Mg3InLa2PtLi (Cm) by HSE06 hybrid DFT => calculated band gap 0.00 eV
AgC4N3 (Ima2), free-standing 2D crystal, 2-layer stack by HSE06+D3(BJ) => calculated band gap 4.44 eV
In5NP3As(11-20) surface (R3m), slab thickness = 4.1 Å by HSE06 hybrid DFT => calculated band gap 2.44 eV
MgCd3Te4 (P-43m) by HSE06 hybrid DFT => calculated band gap 1.94 eV
Pb3SnSe4 (P4/mmm), (110) surface, 9.1 Å film by DFT-LDA => calculated band gap 0.44 eV
NbTeI3 (P2/c), free-standing 2D crystal, 2-layer stack by HSE06+D3(BJ) => calculated band gap 1.33 eV
Ta2VO6 (P-31m) by PBEsol+SOC (remark: doubtful: the gap is so narrow that the bands may be crossed or inverted) => calculated band gap 0.13 eV
LaIr2GeSi (I4mm) by HISS => calculated band gap 0.00 eV
TaFeB4(11-20) surface (P6/mmm), slab thickness = 7.7 Å by HSE06 hybrid DFT => calculated band gap 0.00 eV
Pb4SnSe2Te3(010) surface (C2/m), slab thickness = 8.9 Å by HISS => calculated band gap 1.52 eV
Co6Pd2FeNi (Amm2) by HSE06 hybrid DFT => calculated band gap 0.00 eV
Th2Ge, (101)-oriented film, ca. 12 Å thick by HSE06 hybrid DFT => calculated band gap 0.00 eV
BaYNO (Pca21) by mBEEF => calculated band gap 2.65 eV
Sc3GeS2(11-20) surface (P-3m1), slab thickness = 3.7 Å by HSE06 hybrid DFT => calculated band gap 0.00 eV
YScPd4Sn2(11-20) surface (R-3m), slab thickness = 11.6 Å by DFT (PBEsol) => calculated band gap 0.00 eV
Sc5RhGa4(101) surface (P4/mmm), slab thickness = 12.9 Å by DFT (PBEsol) => calculated band gap 0.00 eV
PdSnSe2 (R-3m), (11-20) surface, 3.9 Å film by SCAN+rVV10 => calculated band gap 0.00 eV
RbLiPdF6(11-20) surface (P312), slab thickness = 7.9 Å by BEEF-vdW => calculated band gap 0.16 eV
BaIr2As2 (I4/mmm) by HSEsol => calculated band gap 0.00 eV
Ti7Ni6(10-11) surface (R-3m), slab thickness = 8.2 Å by HSE06 hybrid DFT => calculated band gap 0.00 eV
TaMo8(110) surface (I4/mmm), slab thickness = 13.3 Å by r2SCAN+SOC => calculated band gap 0.00 eV
YHfSb (P4/nmm), (001) surface, 8.1 Å film by HSE06 hybrid DFT => calculated band gap 0.00 eV
Ca5MgTe4S2 (C2/m) by PBE0 => calculated band gap 3.20 eV
Hf6HgBi2 (P-62m) by DFT-LDA => calculated band gap 0.00 eV
Cu2ZnSiO4 (C2/m), (010) surface, 4.2 Å film by HSE06 hybrid DFT => calculated band gap 1.63 eV
Rb2PdSSe (Cm) by AM05 => calculated band gap 0.91 eV
Co3Si (Cmcm) by HSE06 hybrid DFT => calculated band gap 0.00 eV [experimental value: Co3Si (phase not stated): band gap 0 eV (metallic, no gap)]
Pb2O3(001) surface (P21/c), slab thickness = 3.6 Å by HISS => calculated band gap 2.43 eV
FeSn4(101) surface (P4/mcc), slab thickness = 4.2 Å by DFT (PBEsol) => calculated band gap 0.00 eV
MgCdZnSe3(11-20) surface (P3m1), slab thickness = 8.3 Å by HSE06 hybrid DFT => calculated band gap 2.83 eV
fluorite-type UN2(111) surface, slab thickness = 9.0 Å by HSE06 hybrid DFT => calculated band gap 1.69 eV
FeSbSe (P21/c), (100) surface, 11.3 Å film by HISS => calculated band gap 1.30 eV